First-principles data

[rVV10] C20H10N4O2 (space group P-1, No. 2), at 2 GPa: hole mass (harmonic mean over directions) = 2.540 m_e
[rev-vdW-DF2] SnPt2O6 (tin platinum oxide) (space group C2/m, No. 12) (remark: doubtful): hole mass (harmonic mean over directions) = 2.177 m_e
[LMBJ] Pb2YNbO6 (lead yttrium niobium oxide) (space group C2/m, No. 12): hole mass (harmonic mean over directions) = 0.869 m_e
[EV93] Zn2HgTe3 (zinc mercury telluride) (space group P1, No. 1) (remark: doubtful): hole mass (harmonic mean over directions) = 0.344 m_e